First-principles data

Compound, Space group, Case, Functional, Remark, Result
wurtzite GaN, P6₃mc, "Fe-O pair (Fe(Ga)–O(N)), charge 0, spin 2, about Cs symmetry, nucleus: Ga with 4 N at 1.92 to 1.96 Å, 3.09 Å from the atom with the most spin, mean of 2 alike", PBEsol on HSE06 geometries, the isotropic part lacks core polarization, Fermi contact term for ⁶⁹Ga 10.6 MHz; axial hyperfine coupling constant b of ⁶⁹Ga (with A∥ = a + 2b) 0.90 MHz
the aqueous equilibrium [Hf(C6H4O2)(H2O)6]²⁺ ⇌ [Hf(C6H4O2)(OH)(H2O)4]⁺ + H2O + H⁺, -, "ligand, in any protonation state: catecholate", PBE0-D3(BJ)/SMD//B3LYP-D4 with no outer waters and a literature proton hydration energy, the same calculation in ωB97M-V/SMD missed its lab check; the method's mean absolute error on like measurements is 4.1 log units, acidity constant pK_a at 25 °C -2.9
the aqueous cleavage of the Si-O bond of Si(OSiH3)2(OH)-OH (a cluster model of SiO2) by water, -, "3 further explicit waters, in pure water, an alternative to the lowest path found, associative path", LC-ωPBE-D3(BJ)/SMD//B3LYP-D4, this method missed its lab check, "overall free-energy barrier ΔG‡ (25 °C, largest climb from the reactants or any earlier minimum) 89.4 kJ mol⁻¹"
Ni₂Al₃, P-3m1, "Sᵢ migration, direction of highest diffusivity, parallel to the (001) plane, at equilibrium S replaces one Ni and pushes it off its site", r²SCAN+rVV10 + harmonic transition-state theory on rescaled r²SCAN geometries and vibrations, "not checked against measurements; the lowest interstitial has a host atom off its site, which may take a high barrier to reach; in the undisturbed crystal it would dissolve less, bind to vacancies more strongly and perhaps move faster; one saddle of the network is mostly a move of host atoms, with an assumed prefactor; reaching this path from the most stable site may cost more", "log₁₀[D(100 °C)/(m² s⁻¹)] -17.0; log₁₀[D(400 °C)/(m² s⁻¹)] -12.4; log₁₀[D(800 °C)/(m² s⁻¹)] -10.4; Arrhenius activation energy E_a of diffusion at 400 °C 0.75 eV; log10 D_0 (D_0 in m²/s, T = 400 °C) -6.8"
a-InGaO (In:Ga = 1:5), -, "Ga atom (bonded to 4 O; to 5 O without the defect; 3.46 Å from the defect) at an O vacancy with one H 3.0 Å away (charge -1; as H on metal; the missing O was bonded to 3 Ga; the metals nearest to the vacant site are Ga at 1.4 Å, Ga at 1.7 Å, Ga at 2.2 Å, Ga at 3.5 Å and Ga at 3.5 Å)", DFT (r2SCAN), "such values missed their lab check; a learned potential made the glass; metals trap two of the electrons, and in HSE06 such forms are almost never as stable as charge +1; includes a lasting rearrangement of the glass", gallium-71 quadrupolar coupling C_Q -18.4 MHz; quadrupolar asymmetry parameter η_Q 0.41
"dissociative electron ionisation of an isolated ZnCl(OAc) molecule into Zn(OAc)⁺, atomic chlorine and 2 outgoing electrons", -, -, CCSD(T)//ωB97X-D3(BJ), not checked against measurements, reaction threshold energy from thermochemistry at 0 K 12.43 eV
V_O in a-Ga-Sn-O (Ga:Sn = 1:1), -, site mean, DD-PBE0 + transition-state theory with r²SCAN prefactors, a learned potential made the glass; not checked against measurements; in r2SCAN it would probably ionise first at most sites; a larger cell would probably lower r2SCAN's barrier at most sites, "log10(k/s⁻¹) for the lowest-barrier vacancy jump at 100 °C, q = 0 -9.1; log10(k/s⁻¹) for the lowest-barrier vacancy jump at 250 °C, q = 0 -2.5; log10(k/s⁻¹) for the lowest-barrier vacancy jump at 400 °C, q = 0 1.2"
Au_5 on single-layer MoSe₂, -, no chemical reaction with the support, rev-vdW-DF2, the same calculation in r2SCAN+rVV10 missed its lab check; the flat form isn't level, heaped or upright minus flat-lying energy difference -0.09 eV
a-GaZnO (Ga:Zn = 1:1), -, "O atom (bonded to 1 Ga and 2 Zn; 2.80 Å from the defect) at interstitial H (charge -1; as H on metal; nearest metals Ga at 1.6 Å, Zn at 2.2 Å, Ga at 2.5 Å, Zn at 2.9 Å and Zn at 3.0 Å)", DFT (r2SCAN), "not checked against measurements; a learned potential made the glass; usually not the lowest form at this charge; without the cell's charged background, about 0.2 eV higher per unit of positive charge; with the core hole its sign may differ", initial-state ΔBE(O 1s) vs. the O mean in the defect-free film 0.02 eV; initial-state O 1s core-level binding energy shift relative to the same atom in the defect-free structure 0.03 eV
pre-reaction complex of the gas-phase protonolysis Zr(N(CH₃)₂)4 + CH₃OH → Zr(N(CH₃)₂)3(CH₃O) + HN(CH₃)₂, -, total electron spin 0, r²SCAN-D4//ωB97X-D3(BJ), not checked against measurements, enthalpy change from the free reactants at 298 K -40.0 kJ mol⁻¹
amorphous In-Ga-Zn oxide (In:Ga:Zn = 3:1:2), -, "O atom (bonded to 2 In and 2 Zn; 3.42 Å from the defect) at an O vacancy holding one H (charge -1; as H on metal; the missing O was bonded to 1 In, 1 Ga and 2 Zn; nearest metals Ga at 2.0 Å, Zn at 2.1 Å, Zn at 2.1 Å, In at 2.5 Å and Ga at 3.3 Å)", DFT (r2SCAN), "such values missed their lab check; a learned potential made the glass; it may ionize in a larger cell; metals trap two of the electrons, and in HSE06 such forms are almost never as stable as charge +1; the sign means little, as η is near 1", nuclear quadrupole coupling constant C_Q of ¹⁷O -1.55 MHz; quadrupolar asymmetry parameter η_Q 0.98
"HfO₂(-111) (monoclinic, fluorinated surface, 18.3 F/nm²)", -, "top Hf atom (originally bonded to 6 F; already out on the surface, 6.3 Å from its lattice site) carrying 1 H (the surface has 1 F fewer), 1.31 nm² supercell with the surface rebuilt", r²SCAN+rVV10, "the surface has many rebuilt forms, and lower ones may exist; the surface is metastable, as it has a lower form", "QTAIM charge of the Hf atom 2.79 e; Hf atom outward displacement -1.32 Å; d_min(Hf–surface) 2.06 Å; CN of Hf to the surface (remaining bonds, excluding ligands) 3"
V₂N, P-31m, "substitutional Mn on the vanadium site, chemical potentials bounded by the elemental phases or spontaneous vacancy formation, competing compounds not considered", PBEsol on r²SCAN geometries, not checked against measurements, "solution energy of Mn under V-rich conditions, relative to bulk Mn 1.26 eV; solution energy of Mn under N-rich conditions, relative to bulk Mn -0.43 eV"
"C-doped InAlP₂ (P-4m2, 1.4×10²¹ cm⁻³, 12.5% of In sites substituted)", -, "ordered alloy, periodic neutral dopants, undoped r2SCAN lattice, site symmetry m, no SOC", DFT (r2SCAN), "not checked against measurements; another form is close in energy, and other methods may prefer it", "calculated average energy above E_V of the second-lowest majority-spin defect band in the gap 1.70 eV; calculated E − E_V at the bottom of the second-lowest majority-spin in-gap impurity band 1.25 eV; calculated E_max of the second-lowest majority-spin gap-state band above the VB edge 1.95 eV; filling fraction of the second-lowest in-gap impurity band in the majority-spin channel 0.0 %; percentage of the second-lowest majority-spin gap impurity band residing on the C atom 13 %; site-projected weight on the neighbors of C (second in-gap impurity band from the bottom, majority spin) 29 %"
"H_i defect in amorphous In-W-Zn oxide, cation ratio In:W:Zn = 3:1:2", -, "charge state +1, H forms a hydroxyl on an O with two In neighbours (2.10, 2.16 Å), nearest other O 2.3 Å from H", DFT (r2SCAN), a learned potential made the glass; this method's wavenumbers just missed their lab check, harmonic ν(O-H) 3752 1/cm; O–H bond distance 0.965 Å; Bader charge of H 0.58 e
gas-phase protonolysis Ir(hfac)(CO)₂ + HI → IrI(CO)₂ + Hhfac, -, "Hhfac: hexafluoroacetylacetone (enol), hfac: hexafluoroacetylacetonate", PW6B95-D3(BJ)//ωB97X-D3(BJ), the same calculation in ωB97M-V missed its lab check on activation energies; a far lower saddle may exist, H(TS) − ΣH(isolated starting reactants) at 298 K for step 1 of 2 on the singlet path 28.5 kJ mol⁻¹